Crystal & Functional & Remark & Result \\
\hline
single aluminum adatom at an A-type step, with its square microfacet, on Zn(0001) & transition-state theory on r2SCAN+rVV10 & this method missed its lab check on barriers; the search for paths was incomplete; the adatom is metastable, as it's lower once it enters or rearranges the surface; a saddle lies slightly off the traced path; only a scale, as the barrier is under 3 kT & step-down hop rate per path at 400 °C 1.9e+11 s⁻¹ \\
a single Fe adatom at a close-packed step of W(110) & transition-state theory on RPBE with r2SCAN+rVV10's prefactor & the same calculation in r2SCAN+rVV10 missed its lab check on barriers & step-down hop rate per path at 25 °C 0.00035 s⁻¹; step-down hop rate per path at 100 °C 0.57 s⁻¹; step-down hop rate per path at 250 °C 2600 s⁻¹; step-down hop rate per path at 400 °C 270000 s⁻¹ \\
Hf/Hf(0001), single adatom at an A-type step & transition-state theory on PBEsol & the same calculation in r2SCAN+rVV10 missed its lab check on barriers; the search for paths was incomplete & step-down hop rate per path at 25 °C 9.2e-19 s⁻¹; step-down hop rate per path at 100 °C 1.1e-12 s⁻¹; step-down hop rate per path at 250 °C 8.5e-06 s⁻¹; step-down hop rate per path at 400 °C 0.058 s⁻¹ \\
a single Hf adatom at a B step (with a triangular microfacet) of Ti(0001) & transition-state theory on RPBE with PBEsol's prefactor & the same calculation in r2SCAN+rVV10 missed its lab check on barriers; the adatom is metastable, as it's lower once it enters or rearranges the surface & step-down hop rate per path at 25 °C 1.5e-15 s⁻¹; step-down hop rate per path at 100 °C 3.9e-10 s⁻¹; step-down hop rate per path at 250 °C 0.00055 s⁻¹; step-down hop rate per path at 400 °C 1.4 s⁻¹ \\
a single Mg adatom at an A step (with a square microfacet) of Au(111) & transition-state theory on PBEsol with r2SCAN+rVV10's prefactor & the same calculation in r2SCAN+rVV10 missed its lab check on barriers; the adatom is metastable, as it's lower once it enters or rearranges the surface & step-down hop rate per path at 25 °C 8.3e+06 s⁻¹; step-down hop rate per path at 100 °C 1.1e+08 s⁻¹; step-down hop rate per path at 250 °C 2.2e+09 s⁻¹; step-down hop rate per path at 400 °C 1.1e+10 s⁻¹ \\
single cobalt adatom at an A-type step, with its square microfacet, on Mg(0001) & transition-state theory on RPBE with r2SCAN+rVV10's prefactor & the same calculation in r2SCAN+rVV10 missed its lab check on barriers; the adatom is metastable, as it's lower once it enters or rearranges the surface & step-down hop rate per path at 25 °C 280000 s⁻¹; step-down hop rate per path at 100 °C 7.3e+06 s⁻¹; step-down hop rate per path at 250 °C 3e+08 s⁻¹; step-down hop rate per path at 400 °C 2.4e+09 s⁻¹ \\
single Mg adatom at a close-packed step on vicinal Rh(100) & transition-state theory on PBEsol & the same calculation in r2SCAN+rVV10 missed its lab check on barriers & step-down hop rate per path at 25 °C 0.0017 s⁻¹; step-down hop rate per path at 100 °C 2.2 s⁻¹; step-down hop rate per path at 250 °C 8000 s⁻¹; step-down hop rate per path at 400 °C 740000 s⁻¹ \\
a single Zr adatom at an A step (with a square microfacet) of Co(0001) & transition-state theory on RPBE & the same calculation in r2SCAN+rVV10 missed its lab check on barriers & step-down hop rate per path at 25 °C 4.2 s⁻¹; step-down hop rate per path at 100 °C 860 s⁻¹; step-down hop rate per path at 250 °C 370000 s⁻¹; step-down hop rate per path at 400 °C 1.1e+07 s⁻¹ \\
single rhodium adatom at an A-type step, with its square microfacet, on Pd(111) & transition-state theory on RPBE with PBEsol's prefactor & the same calculation in r2SCAN+rVV10 missed its lab check on barriers; the adatom is metastable, as it's lower once it enters or rearranges the surface; the slab's magnetism may be an artefact & step-down hop rate per path at 25 °C 180 s⁻¹; step-down hop rate per path at 100 °C 19000 s⁻¹; step-down hop rate per path at 250 °C 4e+06 s⁻¹; step-down hop rate per path at 400 °C 7.6e+07 s⁻¹ \\
isolated Ag adatom at the B-type step (triangular microfacet) on Ir(111) & transition-state theory on PBEsol with r2SCAN+rVV10's prefactor & the same calculation in r2SCAN+rVV10 missed its lab check on barriers & step-down hop rate per path at 25 °C 1.6e+06 s⁻¹; step-down hop rate per path at 100 °C 2.5e+07 s⁻¹; step-down hop rate per path at 250 °C 5.8e+08 s⁻¹; step-down hop rate per path at 400 °C 3.3e+09 s⁻¹ \\
single rhodium adatom at an A-type step, with its square microfacet, on Pt(111) & transition-state theory on PBEsol & the same calculation in r2SCAN+rVV10 missed its lab check on barriers; functionals disagree on its spin & step-down hop rate per path at 25 °C 150 s⁻¹; step-down hop rate per path at 100 °C 17000 s⁻¹; step-down hop rate per path at 250 °C 3.7e+06 s⁻¹; step-down hop rate per path at 400 °C 7.2e+07 s⁻¹ \\
one adsorbed Al atom at a B-type step (triangular microfacet) of Al(111) with an alternating Al–Co step edge & transition-state theory on r2SCAN+rVV10 with PBEsol's prefactor & this method missed its lab check on barriers; the adatom is metastable, as it's lower once it enters or rearranges the surface; the slab's magnetism may be an artefact; the clean slab's structure differs between functionals; the added element's arrangement is assumed; only a scale, as the barrier is under 3 kT & step-down hop rate per path at 250 °C 2.1e+11 s⁻¹; step-down hop rate per path at 400 °C 3.9e+11 s⁻¹ \\
single Pd adatom at a close-packed step on vicinal Ni(100) & transition-state theory on r2SCAN+rVV10 with RPBE's prefactor & this method missed its lab check on barriers & step-down hop rate per path at 25 °C 1.3e-10 s⁻¹; step-down hop rate per path at 100 °C 4.1e-06 s⁻¹; step-down hop rate per path at 250 °C 0.54 s⁻¹; step-down hop rate per path at 400 °C 370 s⁻¹ \\
single niobium adatom at an A-type step, with its square microfacet, on Re(0001) & transition-state theory on PBEsol with r2SCAN+rVV10's prefactor & the same calculation in r2SCAN+rVV10 missed its lab check on barriers & step-down hop rate per path at 25 °C 0.0011 s⁻¹; step-down hop rate per path at 100 °C 1.3 s⁻¹; step-down hop rate per path at 250 °C 4400 s⁻¹; step-down hop rate per path at 400 °C 400000 s⁻¹ \\